At the r2SCAN+rVV10 level, a neutral Te vacancy (site 1 of 3) in VMoSTe3 [P3m1] (24-atom cell, from the pure elements) (remark: doubtful: it includes the strain energy of another functional's geometry) shows a formation energy of 1.6 eV.

According to PET-OMat-S (machine-learned potential), a neutral vacancy on the Ti sublattice in 1T-titanium(IV) selenide [No. 164] (supercell of 27 atoms, under titanium-rich conditions) (remark: doubtful: it includes the strain energy of another functional's geometry) has a formation energy of 5.1 eV.

According to DFT-PBEsol, a neutral vacancy on the C sublattice (next to 4 Si) in ordered Sn0.5Si4.5C [No. 8] (36-atom simulation cell, with respect to the elemental phases) has a formation energy of 0.5 eV.

At the MACE-MPA-0 (machine-learned potential) level, neutral Li at an interstitial site in Cu2InAlO4 [No. 166] (32-atom simulation cell, with respect to the elemental phases) shows a formation energy of -0.5 eV.

At the DFT-PBEsol level, a neutral Cu-on-Al antisite in 2H-CuAlO2 [P63/mmc] (32-atom cell, from the pure elements) shows a formation energy of 6.5 eV.

At the SevenNet-0 (machine-learned potential) level, a neutral O vacancy (next to 3 Sc and 1 Zn) in ScZnAlO4 [R3m] (under -3% of biaxial strain in the (0001) plane (on the ordered crystal's own axes), 28-atom cell, from the pure elements) shows a formation energy of 6.0 eV.

At the DFT-PBE level, neutral F at an interstitial site in HfTiSi2O8 [No. 65] (24-atom simulation cell, with respect to the elemental phases) shows a formation energy of 1.3 eV.

At the DFT-PBEsol level, a neutral vacancy on the Sn sublattice (6-fold site) in Pt2Sn3 [No. 194] (supercell of 30 atoms, under platinum-rich conditions) shows a formation energy of 1.2 eV.

At the DFT-PBE level, a neutral Ti-on-Hf antisite (site 2 of 2) in Hf2TiCN2 [Imm2] (30-atom cell, from the pure elements) shows a formation energy of 0.1 eV.

According to DFT-PBEsol, a neutral vacancy on the Ni sublattice in dinickel boride (Ni2B) [No. 140] (supercell of 24 atoms, under boron-rich conditions) has a formation energy of 1.3 eV.

At the MACE-MPA-0 (machine-learned potential) level, a neutral vacancy on the P sublattice in cubic aluminum monophosphide (supercell of 54 atoms, under phosphorus-rich conditions) shows a formation energy of 3.5 eV.

According to vdW-DF2, a neutral vacancy on the S sublattice in a sheet of palladium disulfide (PdS2) (supercell of 24 atoms, under sulfur-rich conditions) (remark: doubtful: it includes the strain energy of another functional's geometry) has a formation energy of 1.2 eV.